{"formula": "Ag₃TaSSe₃", "sg": "R3m", "xc": "DFT-PBEsol", "electron band mass [m0]": 0.45}
{"formula": "alpha-B₂O₃", "sg": "P3₁21", "case": "+3% uniaxial strain along [0001], other dimensions held", "xc": "GLLB-SC", "remark": "doubtful: the k-points may have missed a band edge, or a crossing of bands", "electron band mass [m0]": 1.72}